DFT results

| crystal | symmetry | functional | remark | theoretical energy gap including spin-orbit interaction [eV] |
|---|---|---|---|---|
| rhombohedral Na4U3RuN8 | R-3m | HSE06 hybrid DFT | - | 1.15 |
| Y5AuSe4 | I4/m | HSE06 hybrid DFT | - | 0.00 |
| trigonal CaAgAu2Ga2 | P-3m1 | r2SCAN meta-GGA | - | 0.00 |
| hexagonal Mn4AlSnC2 | P-6m2 | r2SCAN meta-GGA | - | 0.00 |
| tetragonal HfAg3 | P4/nmm | r2SCAN meta-GGA | - | 0.00 |
| Ta4ZnGa | P4/mcc | r2SCAN meta-GGA | - | 0.00 |
| rhombohedral K4Ac3BiO8 | R-3m | HSE06 hybrid DFT | - | 3.78 |
| tetragonal Tb5Tl3 | I4/mcm | r2SCAN meta-GGA | 4f levels left out | 0.00 |
| ScPtAs | P-62m | HSE06 hybrid DFT | - | 0.00 |
| monoclinic Sb3Te2S2 | C2/m | r2SCAN+rVV10 | - | 0.00 |
| orthorhombic SrIr2Al5 | Immm | r2SCAN meta-GGA | - | 0.00 |
| HfCu5Al7 | Imm2 | r2SCAN meta-GGA | - | 0.00 |
| Ba2Pd4PtSn3 | P-4m2 | r2SCAN meta-GGA | - | 0.00 |
| orthorhombic ZrPtGe | Pnma | HSE06 hybrid DFT | - | 0.00 |
| tetragonal LaZrIr2Zn | I-4m2 | r2SCAN meta-GGA | - | 0.00 |
| monoclinic Ca2MnIrO6 | P21/c | r2SCAN+U | - | 0.00 |